Simulation summary

Formula & Symmetry & Case & Theory & Remark & Result \\
\hline
orthorhombic LaGe5 & No. 71 & (100) in-plane biaxial strain of +2.25% & PET-OMat-S (machine-learned potential) & - & lowest optical phonon at the zone centre (negative if imaginary) 55.23 cm⁻¹ \\
CaZnGa2Al & F222 & - & HSE06 hybrid DFT & - & computed band gap 0.0 eV \\
monoclinic LiRb3Cs2F6 & No. 5 & - & PET-MAD-S 1.6 (machine-learned potential) & - & volume 23 Å³/atom \\
tetragonal Ga2AuLa3 & No. 123 & (001) in-plane biaxial strain of -2.25% & r2SCAN meta-GGA & - & lattice constant a 3.616 Å; lattice constant c 12.11 Å; density 7.895 g/cm³; mean distance to the nearest neighbour 3.244 Å; shortest distance from Ga to its first shell of neighbours 3.229 Å; longest distance from Ga to its first shell of neighbours 3.289 Å \\
BaLaTe2 & R-3m & - & r2SCAN+D3(BJ) & - & energy of formation -2.0 eV/atom \\
cubic ZnIrBa2O6 & No. 225 & pressurized to 6 GPa & AM05+U & not the ground state; doubtful & volume 12 Å³/atom \\
cubic BiNi4In4Sb3 & No. 215 & - & r2SCAN-L & - & volume 21 Å³/atom \\
rhombohedral barium bismuthate & No. 148 & (11-20) in-plane biaxial strain of +1.5% & DFT-LDA & - & density of states within about 0.2 eV of the Fermi level 0.075 states/eV per atom; mean in-plane stress, positive in tension 1.331 GPa \\
CsCl-type LiPd & No. 221 & - & GW (G₀W₀@PBEsol) & - & computed band gap 0.0 eV \\
orthorhombic Nb2TaN & No. 65 & - & r2SCAN+rVV10 & - & density of states within about 0.2 eV of the Fermi level 0.568 states/eV per atom; mean Fermi velocity 4.072 10⁵ m/s \\
rhombohedral Na2RbP & No. 166 & - & DFT-LDA & - & lowest optical phonon at the zone centre (negative if imaginary) 67.03 cm⁻¹ \\
rhombohedral germanium carbide & No. 160 & - & DFT (PBEsol) & - & computed band gap 1.8 eV \\
tetragonal Sr2GeTe2F2 & No. 115 & - & HSE06 hybrid DFT & - & volume 26 Å³/atom \\
monoclinic SnCdCu2SeTe3 & No. 8 & -1.5% uniaxial strain parallel to [010] & MACE-MPA-0 (machine-learned potential) & without LO-TO splitting & top optical phonon 186 cm-1 \\
BaLuO6Cl & P312 & - & r2SCAN+D4 & - & volume 15 Å³/atom \\
MgTaIrZn & F-43m & - & r2SCAN meta-GGA & doubtful: the gap is so narrow that the bands may be crossed or inverted & computed smallest direct gap 0.992 eV \\